| crystal | symmetry | case | functional | remark | result |
|---|---|---|---|---|---|
| amorphous La2Si2O7 | - | reaction La-O + NH3 → La-NH2 + H-O of one molecule with one La-O bond, at one 2.43 Å bond picked as typical, with the attacked La bonded to 8 O, and the leaving O to 1 Si and 2 La at angles of 108° and 157° to the bond | transition-state theory on r2SCAN+rVV10 | not checked against measurements; a learned potential made the glass; other bonds change too; may be several orders of magnitude too high; the search is unsure in glasses with a metal; includes a lasting rearrangement of the glass; a higher saddle may lie on the way; no tunnelling or back reaction | log10 of the rate per bond in s⁻¹ (in equilibrium with the gas at 1 bar, 25 °C) -16.6 |
| bare Pt(111) | - | ordered monolayer of the carboxylic acid C12H22O2 (R-COOH → RCOO* + ½ H2, R = undec-10-enyl), 4.28 molecules per nm², 2 per cell | r2SCAN+rVV10 on rev-vdW-DF2 geometries | not checked against measurements | reaction energy per molecule (from the uncoated surface and the gas, negative if favourable) -1.26 eV; work function of the uncoated surface 5.84 eV |
| thermal ALD of MoSi2 on Mo/Si-terminated tetragonal MoSi2(110) from MoI4, then Si2Cl6, then H2 | - | doses: 10 Pa for 2 s then 100 Pa for 10 s then 100 Pa for 10 s, with 5 s purges | a mean-field microkinetic model on rev-vdW-DF2 (worse than guessing on published processes) | this model missed its lab check; growth from the precursor alone may be false; some by-products' volatility is assumed | lowest temperature of the ALD window (scanned from 50 to 400 °C) 225 °C |
| unmodified nickel (111) | - | ordered monolayer of the thiol C11H22S (R-SH → RS* + ½ H2, R = undec-10-enyl) | BEEF-vdW on rev-vdW-DF2 geometries | not checked against measurements; a small difference, which magnifies errors | reaction energy per added molecule (on going from 3.85 to 4.81 per nm², negative if favourable) -2.1 eV; reaction energy per added molecule (on going from 4.81 to 5.50 per nm², negative if favourable) -2.5 eV |
| monoclinic zirconium(IV) oxide | #14 | complex of chlorine substituting for oxygen and niobium substituting for zirconium, charge +1, spin 1/2, on the O site with 3 Zr at a mean 2.09 Å, about C1 symmetry, nucleus: Cl with 1 Nb at 2.37 Å, 2 Zr at 2.45 to 2.62 Å and 3 O at 2.63 to 2.70 Å, part of the defect, 2.37 Å from the atom with the most spin | r2SCAN on HSE06 geometries | - | net spin on the atom (in its Voronoi cell) 0.025 electrons |
| Pd at the Rh(111)/TiN(111) coincidence interface with Ti-terminated TiN | - | one solute atom per 1.00 nm², matched at 16:13 surface cells, rotated by 13.9°, TiN strained by -0.4% and -0.4% | GGA-PBEsol | the same calculation in r2SCAN missed its lab check; an idealized interface, with no sites tried inside the TiN; the conductor would break within itself first | Rice-Wang change in the work of separation per solute atom (negative if embrittling) (solute on the Rh fracture surface) -0.33 eV |
| aqueous-phase conversion of [Cd(C$_2$H$_3$O$_2$)(H$_2$O)$_5$]⁺ to [Cd(C$_2$H$_3$O$_2$)(OH)(H$_2$O)$_3$] with release of H$_2$O and H⁺ | - | ligand, in any protonation state: acetate | r2SCAN-D4/SMD//B3LYP-D4 with 12 explicit outer waters | the same calculation in ωB97M-V/SMD missed its lab check; the method's mean absolute error on like measurements is 2.6 log units | pKa at 25 °C 6.9 |
| the aqueous cleavage of the Si-O bond of Si(CH3)(OH)2-OSiH3 (a cluster model of a low-k organosilicate) by OH⁻ | - | 1 further explicit water, etchant at 1 mol/L, associative path | PBE0-D3(BJ)/SMD//B3LYP-D4 | this method missed its lab check; with so few waters the barrier may be far off | Gibbs energy barrier at 25 °C (largest rise from the reactants or any minimum reached first) 58.0 kJ/mol; log10 of the Eyring rate per bond in s⁻¹ (25 °C, 1 mol/L of etchant) 2.6 |
| amorphous gallium zinc oxide with an atomic Ga:Zn ratio of 5:1 | - | O atom (bonded to 3 Ga; 3.52 Å from the defect) at an O vacancy holding one H (charge -1; as H on metal; the missing O was bonded to 3 Ga; nearest metals Ga at 1.6 Å, Ga at 1.7 Å, Ga at 2.2 Å, Ga at 3.2 Å and Ga at 3.3 Å) | r²SCAN | such values missed their lab check; a learned potential made the glass; metals trap two of the electrons | quadrupole coupling C_Q of ¹⁷O 6.02 MHz; field-gradient asymmetry η 0.51 |
| cubic boron nitride | - | complex of silicon substituting for boron and a nitrogen vacancy, charge 0, spin 1, about C3v symmetry, nucleus: B with 4 N at 1.55 to 1.57 Å, 4.22 Å from the atom with the most spin, mean of 6 alike | r2SCAN on HSE06 geometries | - | quadrupole coupling eQVzz/h of ¹¹B -0.08 MHz; net spin on the atom (in its Voronoi cell) 0.015 electrons |
| ferroelectric orthorhombic hafnium(IV) oxide | - | complex of carbon substituting for oxygen and an oxygen vacancy, charge +3, at a 3-fold site of O and a 4-fold site of O, C1 symmetry, atom: the defect's C, with 1 O and 3 Hf as neighbours | r²SCAN | - | on-site force constant (stiffest axis, with all other atoms held) 33.9 eV/Å²; on-site force constant (middle axis, with all other atoms held) 9.24 eV/Å²; on-site force constant (softest axis, with all other atoms held) 4.95 eV/Å² |
| ordered ZnSe$_{0.25}$S$_{0.75}$ | #215 | iodine substituting for selenium, an ordered alloy | DD-RSH-CAM | a charge may not be stable; this method missed its lab check | transition level above valence band (+1/-1) 3.66 eV; transition level below conduction band (+1/-1) 0.05 eV |
| hydrolytic cleavage in water of the silicon–fluorine bond on a halogen-etched silicon surface modeled as a Si(SiH$_3$)$_3$–F cluster | - | 2 further explicit waters, in pure water, associative path | LC-ωPBE-D3(BJ)/SMD//B3LYP-D4 | this method missed its lab check; the change with temperature is unreliable | log10 of the Eyring rate per bond in s⁻¹ (80 °C, in pure water) -1.0; log10 of the Eyring rate per bond in s⁻¹ (160 °C, in pure water) -0.2 |
| Si2N2O | Cmc21 | Bi on Si's site, net spin 1 μB at charge 0 and 0 μB at charge -1 | DD-r2SCAN | - | transition level above valence band (0/-1) 3.34 eV; transition level below conduction band (0/-1) 4.71 eV |
| saddle point for cleavage of the Hf-O bond of the Hf(OH)$_3$-OHf(OH)$_3$ model cluster of HfO$_2$ by H2O, in aqueous solution | - | 6 further explicit waters, in pure water, hydrolysis; at this point: Hf-O breaks | B3LYP-D4/C-PCM | - | Hf-O distance (bond to the leaving group) 3.009 Å; magnitude of the imaginary frequency 83 cm-1 |
| α-quartz silicon(IV) oxide | #154 | complex of nitrogen substituting for oxygen and the lithium interstitial, net spin 1 μB at charge -1 and 0 μB at charge -2, in a metastable form at charge -2 | HISS | one charge is never the lowest (negative U); the pair isn't bound at some charges | mass-weighted displacement ΔQ between the charge states (-1/-2) 5.09 amu^½ Å; largest displacement of an atom between the charge states (-1/-2) 0.59 Å |
| TiTaN$_2$ | #141 | O trapped at a vacancy of N, O next to 3 Ta and 3 Ti and 2 N | RPBE on rescaled r2SCAN geometries | not checked against measurements; the real crystal is probably full of vacancies, unlike this ideal one | binding energy of interstitial O to the vacancy (positive if they attract, without zero-point energy) 4.28 eV; binding energy of interstitial O to the vacancy (positive if they attract, with zero-point energy from r2SCAN) 4.34 eV |
| slab model of the monoclinic ZrO$_2$ (-111) surface (P21/c, free-standing, 6 cation layers) | - | bare, doped with 2 Sm for Zr and 1 O vacancy per 44 Å² cell, dopants in the outermost cation layer | r2SCAN on r2SCAN+rVV10 geometries | the same calculation in r2SCAN+rVV10 missed its lab check | segregation energy from the film's middle (negative if favorable) -1.134 eV per Sm |
| solid W(C5H5)(allyl)(CO)2 | - | molecular crystal, space group P21/c, 8 formula units per primitive cell, hypothetical packing copied from the Cr analogue, an ordered model of a disordered crystal | rev-vdW-DF2 | - | density 2.450 g/cm³; lattice constant along the unique axis 13.230 Å |
| Pbca HfO$_2$ doped with 3.12% Sr on the cation sublattice, with 1.56% charge-compensating plus 3.12% uncompensated vacancies on the O sublattice | - | stress-free, one quasi-random Hf31SrO61 cell | r²SCAN | not checked against measurements | shortest edge of the pseudocubic cell 5.015 Å; middle edge of the pseudocubic cell 5.074 Å; longest edge of the pseudocubic cell 5.244 Å |
| amorphous In-Ga oxide (In:Ga = 1:1) | - | O atom (bonded to 3 In and 1 Ga at 2.08 to 2.25 Å), defect-free, quenched sample 6 | r²SCAN | such values missed their lab check; a learned potential made the glass; the sign means little, as η is near 1 | quadrupole coupling C_Q of ¹⁷O -1.57 MHz; field-gradient asymmetry η 0.96 |
| amorphous indium zinc oxide with an atomic In:Zn ratio of 2:1 | - | In atom (with a share of the trapped electrons; neighbours O at 2.12, 2.14, 2.21, 2.21 and 2.38 Å; nearest metal In at 2.81 Å; 4.39 Å from the defect) at interstitial H (charge -1; as a hydroxyl; nearest metals In at 2.4 Å, In at 2.5 Å, In at 2.6 Å, Zn at 2.6 Å and In at 2.9 Å) | r²SCAN | a learned potential made the glass; the structure isn't a minimum in HSE06; it may ionize in a larger cell; metals trap two of the electrons, and in HSE06 such forms are almost never as stable as charge +1; includes a lasting rearrangement of the glass | gain of s electrons in the atom's sphere (relative to the same atom without the defect) 0.05 |
| clean AlAs(001) in its c(4×4)-β reconstruction | - | reaction H2S(g) → SH* + H* (dissociative adsorption) at the two atoms of one dimer (bare As and bare As), the dimer is the middle one of its block, 1.28 nm² cell | rev-vdW-DF2//r2SCAN+rVV10 | not checked against measurements | adsorption energy before reaction (negative if bound) -0.20 eV; reaction energy (from the separated reactants to the product) 0.77 eV |
| gaseous Ta(OH)2 | - | name: dihydroxotantalum | binary-encounter-Bethe (BEB) theory on G0W0 levels//ωB97X-D3(BJ) | not checked against measurements; a ground state's spin is unsure | total electron-impact ionization cross section at 50 eV 10.2 Å²; total electron-impact ionization cross section at 70 eV 10.5 Å²; total electron-impact ionization cross section at 100 eV 10.1 Å²; total electron-impact ionization cross section at 200 eV 8.04 Å²; total electron-impact ionization cross section at 500 eV 4.78 Å²; total electron-impact ionization cross section at 1000 eV 2.92 Å² |
| Ru on Al sites at the coincidence-matched interface of N-terminated wurtzite AlN(000-1) with NiAl(110) | - | substituting for Al 2.8 Å from the interface plane, one solute atom per 0.93 nm², matched at 8:11 surface cells, rotated by 12.4°, AlN strained by 3.7% and -2.7% | r²SCAN | not checked against measurements; an idealized interface, with no sites tried inside the AlN | segregation energy from a substitutional site in bulk NiAl (negative if bound) -0.16 eV |
| uncovered Rh(111) surface | - | reaction ZnEt* → Zn* + Et* (further dissociation; following ZnEt2 → ZnEt* + Et*; the grafted Zn is bonded to three Rh of the surface), 0.99 nm² cell | transition-state theory on RPBE//r2SCAN+rVV10 | not checked against measurements; its electronic state is in doubt; r2SCAN+rVV10's magnetism here may be an artefact | log10 of the rate constant of crossing the barrier in s⁻¹ (100 °C) 0.9; log10 of the rate constant of crossing the barrier in s⁻¹ (200 °C) 3.1; log10 of the rate constant of crossing the barrier in s⁻¹ (300 °C) 4.6; log10 of the rate constant of crossing the barrier in s⁻¹ (400 °C) 5.6 |
| gallium mononitride (GaN) | - | complex of cadmium substituting for gallium and a gallium vacancy, net spin 3 μB at charge -1 and 2 μB at charge -2 | HSE | the spin is unsure; the pair isn't bound at some charges; the carrier changes its orbital on the way; such barriers missed their lab check, and real ones can be far lower | Marcus capture barrier (electron capture at charge -1) 0.47 eV; Marcus capture barrier (hole capture at charge -2) 0.70 eV |
| Al$_7$BN$_8$ | #8 | cobalt substituting for aluminum, an ordered alloy, on the 4b site with 4 N neighbours at a mean 1.90 Å | HSE | this method missed its lab check on levels | zero phonon line (electron capture at charge 0) 3.10 eV; relaxation energy (electron capture at charge 0) 0.66 eV; mean phonon energy (electron capture at charge 0) 92 meV; lower bound on the Huang Rhys factor (electron capture at charge 0) 7.2; classical barrier to nonradiative capture (electron capture at charge 0) 2.25 eV; emission peak if radiative (electron capture at charge 0) 2.44 eV |
| interstitial Zn in amorphous SiOCN containing 11% H | - | charge 0, mean over cells | PBEsol on r2SCAN geometries | not checked against measurements; the glass is a bond-switching model; a lower path may be missing | barrier to migrate 10 Å from its lowest site 2.56 eV |
| bare (111) surface of cubic bixbyite Y$_2$O$_3$ | - | O atom (bonded to C, and to Y of the surface) of intact adsorbed HCOOH, coverage 0.52 per nm² | HSE06 ΔSCF on r2SCAN+rVV10 geometries | its lab check passed, but had no case like this; at best metastable, as a reacted form is lower | core-level O 1s binding energy (from the vacuum level of the adsorbate-free surface, calibrated to one measured line) 535.31 eV; core-level O 1s binding-energy shift (relative to the substrate's own line) 1.56 eV |
| Nb$_2$O$_5$ (amorphous) | - | one triplet O2 molecule, at one cell's lowest site, centred 2.68 Å from the nearest atom of the undisturbed glass, closest contact O to O 2.68 Å, at rest | r2SCAN+rVV10 | a learned potential made the glass; the search can miss sites where the gas takes an electron or reacts | harmonic wavenumber of the guest with the glass held still (highest mode) 1610 cm-1; harmonic wavenumber of the guest with the glass held still (2nd highest mode) 200 cm-1; harmonic wavenumber of the guest with the glass held still (3rd highest mode) 160 cm-1; harmonic wavenumber of the guest with the glass held still (4th highest mode) 130 cm-1; harmonic wavenumber of the guest with the glass held still (5th highest mode) 110 cm-1; harmonic wavenumber of the guest with the glass held still (6th highest mode) 100 cm-1 |
| decomposition of surface-bound CH$_2$C(O)CHC(CH$_2$)O to surface-bound CH$_2$C(O)CHC(CH)O and hydrogen adatom on Ir(100) | - | - | RPBE//rev-vdW-DF2 | - | activation barrier from the adsorbed reactant 0.60 eV |